Computed values

compound, symmetry, system, method, remark, result
ordered Ga0.5Al0.5Sb, P-4m2, "H substituting for Sb (HSb), ordered alloy, chemical potentials referenced to the elemental phases", r2SCAN+rVV10 with HSE06 band edges, not checked against measurements, midgap formation energy 2.95 eV; favored charge state for the Fermi level at the gap center 0.00 e
Al(CH3)Cl2(a) → Al(CH3)Cl(a) + Cl(a) on the Al-terminated (10-11) face of Ni2Al3, -, -, harmonic transition-state theory on r2SCAN+rVV10//rev-vdW-DF2, the same calculation in rev-vdW-DF2 missed its lab check on barriers, log10(kf/s⁻¹) at 200 °C 8.3; log10(kf/s⁻¹) at 300 °C 9.2; log10(kf/s⁻¹) at 400 °C 9.7; log10 of the backward rate constant in site⁻¹ s⁻¹ at 300 °C and unit coverages 10.6; log10 of the reaction probability per incident gas molecule at 300 °C 0.0
a-InGaO (In:Ga = 1:2), -, "O atom (neighbours Ga at 1.92 Å (which has 5 O), In at 2.13 Å (6 O), In at 2.14 Å (6 O), In at 2.38 Å (6 O)), quenched structure 3, no defects, broadening of 1 eV, energy axis shifted so the ZnO peak matches experiment", LAK with a full core hole on r2SCAN geometries, not checked against measurements; a learned potential made the glass, "O K-edge XANES peak height (absolute cross section, peak 1 of 4) 1.00 Mb; O K-edge XAS intensity at the top of peak 2 of 4 (as a cross section) 0.68 Mb; O K-edge absorption cross section at the 3rd of 4 peaks 0.84 Mb; oxygen K-edge X-ray absorption cross section at peak 4 of 4 0.39 Mb"
interstitial Na near the interface of amorphous HfO2 on amorphous InGaZn4O7, -, "1.0 Å into the amorphous InGaZn4O7 from interface 2, bonded to 6 O + 1 Zn at charge +1, Fermi level at the VBM of amorphous InGaZn4O7, against bcc Na", HISS, one site in one model; includes a wider rearrangement of the stack; the defect moves or rebonds away from this site; a hybrid's energy for a metal is a doubtful reference; not checked against measurements, defect formation energy in charge state +1 -3.79 eV
nickel silicide NiSi2, Fm-3m, "solute Sc atoms, chemical potentials bounded by the elemental phases or spontaneous vacancy formation, competing compounds not considered", RPBE on r2SCAN geometries, the same calculation in r2SCAN missed its lab check; this route is in doubt, "activation energy for Ni-vacancy-mediated diffusion at equilibrium under Ni-rich conditions, referenced to the most stable site 7.52 eV; activation energy for Ni-vacancy-mediated diffusion at equilibrium under Si-rich conditions, referenced to the most stable site 5.17 eV"
"fluorinated rutile SnO2(110), with 9.3 F per nm²", -, "reaction Sn(NH3)2* + 4 F* → Sn vacancy + SnF4(NH3)2(g) at a top Sn atom (originally bonded to 5 O and 1 F), 1.29 nm² cell", HSE06-D3(BJ)//r2SCAN+rVV10, not checked against measurements; a state may be metastable; sensitive to the slab's thickness, energy to desorb the etch product 3.81 eV
"gas-phase dissociative electron attachment e⁻ + Fe(C6H6)(C4H6) → Fe(C6H6)⁻ + 1,3-C4H6", -, ligand: butadiene, PBE0-D3(BJ)//ωB97X-D3(BJ), not checked against measurements; the double hybrid and the other functionals disagree; a ground state's spin is unsure, reaction threshold energy from thermochemistry at 0 K 1.62 eV
BN, F-43m, "B vacancy (VB), M_tot = 2 μ_B at q = -1, M_tot = 1 μ_B at q = -2", r²SCAN, -, "ΔQ (-1/-2) 0.59 amu^½ Å; largest atom displacement on changing charge state, -1/-2 0.06 angstrom"
single Ag atom adsorbed at the B step edge (triangular microfacet) of Ti(0001), -, -, transition-state theory on RPBE with PBEsol's prefactor, "the same calculation in r2SCAN+rVV10 missed its lab check on barriers; only a scale, as the barrier is under 3 kT", ledge-diffusion hop rate per path along the step bottom at 400 °C 7.8e+10 s⁻¹
zinc-blende Si0.5Ge0.5, -, "P–O complex (P_Ge–O_i), an ordered alloy, charge 0, spin 1/2, about Cs symmetry, nucleus: Ge with 4 Si at 2.40 to 2.41 Å, 7.86 Å from the atom with the most spin, mean of 4 alike", HSE06, this charge is never the stable one; probably depends on the cell's size; sensitive to the k-mesh, spin-up minus spin-down electron count in the atom's Voronoi cell 0.009 electrons; spin-up minus spin-down s occupation in the atom's PAW sphere 0.003 electrons; local p-channel spin population (PAW-sphere projection) 0.002 electrons
Ru(cyclo[CCHCHCHCHCH])* → Ru* + cyclo[CCHCHCHCHCH]* on Al/Ru-terminated RuAl(110), -, -, r2SCAN+rVV10//rev-vdW-DF2, "this method puts whole depositions too far uphill; an adsorbate's ring lies on the surface, and has nearly left its metal; the slab's lower magnetic state isn't used", reaction energy with each species adsorbed separately 1.04 eV
3C-SiC, F-43m, "Al–C complex (AlSi–CSi), 3C polytype, charge -1, Cs symmetry, local vibrational mode: the 2nd highest of 4, mostly of atoms other than the defect's C, in a phonon gap", HSE06 at r2SCAN's lattice, "its lab check passed, but had no case like this", mode frequency (harmonic) 721 cm⁻¹
dissociation of adsorbed SiH2I2 into SiHI2* and H* on Si-terminated CoSi2(111) bearing 6.3 CH2CHCH2 per nm², -, A = 1.12 nm², RPBE//rev-vdW-DF2, "the surface itself rearranges; the layer rearranges into a higher form than its reference, and a lower one may exist; the search may have missed a lower arrangement of the layer; the barrier may be too low, as DFT didn't follow the whole path", ETS relative to the gas-phase reactant 2.95 eV
bilayer of PtSSe (S-Pt-Se from the bottom) on GaS sliding from AbbA BcA to AbbA CaB stacking, -, "stacking notation starts at the bottom, capitals mark anions, common in-plane lattice imposed on the layers", LDA, not checked against measurements, "in-plane lattice constant 3.562 angstrom; Δ(V_vac,top − V_vac,bottom) 177.8 mV; switchable out-of-plane polarization P_2D (half the absolute change in dipole per area) 0.787 pC/m; sliding energy barrier out of the AbbA BcA stacking 25.25 meV per unit cell; sliding barrier per area (out of AbbA BcA stacking) 2.298 meV/Å²; interlayer slip barrier from AbbA CaB stacking 18.19 meV per unit cell"
low-cristobalite SiO2(101) (single-silanol coverage: 4.9 nm⁻²), -, "band of the Si-O stretch of OH bonded to Si (mixed with the motion of the slab's own bonds; one mode per cell) at the reacting site after the step O-HfCl3* + H2Se → O-HfCl2(SeH)* + HCl (earlier: HfCl4 binds at O-H and loses Cl as HCl), simulation cell of 1.6 nm²", r2SCAN+rVV10, the product may have lower forms, average length of the stretching bonds 1.616 angstrom; Cartesian interatomic force constant along the bond 28.0 eV/Å²; share of the assigned vibration in the band 70 %
pre-reactive complex in the gas-phase reaction of InCl3 with HN(CH3)2 forming In(N(CH3)2)Cl2 and HCl, -, singlet spin state, ωB97M-V//ωB97X-D3(BJ), not checked against measurements, enthalpy relative to the separated reactants at 298 K -145.6 kJ mol⁻¹